First-principles data

HSE06 hybrid DFT run on Ca(LuxAl1−x)2O4 (x = 0.875) in Pnma, No. 62, disordered solid solution finished: computed bandgap energy = 5.40 eV
r2SCAN meta-GGA run on LaZn5 in P6/mmm, (0001) surface, ending in LaZn2 over 3 Zn finished: work function Φ = 3.71 eV
r2SCAN+rVV10 run on strontium bismuth copper selenide (SrBiCuSe3) in P21/m, No. 11, neutral vacant Cu site, in the copper-rich limit finished: formation energy before geometry optimization = 0.39 eV
r2SCAN with HSE06 band edges run on silver scandium indium oxide (Ag2ScInO4) in P-3m1, No. 164, vacant Sc site, equilibrated with the crystal's decomposition phases (remark: further charges may be stable) finished: defect formation energy E^f for a mid-gap Fermi level = 4.51 eV
r2SCAN+rVV10 with HSE06 band edges run on Te2O3F2 in P-1, No. 2, H at an interstitial site, under the most favorable growth conditions for the defect finished: defect formation energy E^f for a mid-gap Fermi level = 0.26 eV
r2SCAN on a learned potential's paths run on gallium aluminum nitride (GaAlN2) in P3m1, No. 156, vacancy-mediated N self-diffusion, ion charge: -3, path: the easiest that leads in all three directions finished: 3D migration barrier = 3.59 eV
r2SCAN with HSE06 band edges run on alpha-AlAsO4 (remark: only lower bounds) finished: p-type doping limit above the VBM = 1.41 eV
HSE06 hybrid DFT run on yavapaiite-type BaGe(PO4)2 in C2/m, (001) surface, ending in half a plane of Ba over O, from the bulk band edges finished: IP = 4.95 eV
HSE06 hybrid DFT run on double perovskite Ca3TeO6, Ca self-interstitial (remark: further charges may be stable) finished: (0/2+) thermodynamic transition level above the valence band edge = 3.72 eV, (0/2+) thermodynamic transition level below the conduction band edge = 1.73 eV
r2SCAN meta-GGA run on intermetallic Th6Mg23 in Fm-3m, No. 225, (110)-oriented surface, 2 Mg termination above 2 Th finished: work function Φ = 3.52 eV
r2SCAN meta-GGA run on ZnO in P63mc, Pt migration by the interstitial mechanism, wurtzite, charge +1, unpaired electrons: 1 finished: migration energy barrier Em parallel to the (0 0 1) plane = 0.67 eV, upper bound on the 3D migration barrier = 0.85 eV
HSE06 hybrid DFT run on BeS1−xSex (x = 0.631) in F-43m, No. 216, disordered solid solution finished: computed bandgap energy = 3.60 eV
HSE06 hybrid DFT run on 4H-SiC in P63mc, vacancy of C next to a vacancy of Si (remark: v_Si can rearrange into a lower defect) finished: pairing energy for Fermi level at the valence band maximum (positive means attraction) = 1.97 eV, pairing energy for Fermi level in the middle of the gap (positive means attraction) = 3.81 eV, pairing energy for neutral defects (positive means attraction) = 4.36 eV
r2SCAN+rVV10 run on indium aluminum chloride (InAlCl4) in Pnma, No. 62, (001)-oriented surface, Cl termination above Cl and 2 Cl finished: Cl surface-atom displacement along the outward normal, referenced to the slab center = -0.08 angstrom
HSE06 hybrid DFT run on Zn5TeSe4 in I-4m2, No. 119, N atom occupying a Te lattice site finished: (-/0) thermodynamic transition level above the valence band edge = 0.09 eV, (-/0) thermodynamic transition level below the conduction band edge = 1.98 eV
HSE06 hybrid DFT run on MgxZn1−xSiP2 (x = 0.625) in I-42d, No. 122, disordered solid solution finished: conduction band edge near k = (0.1, 0, 1) relative to the VBM = 2.33 eV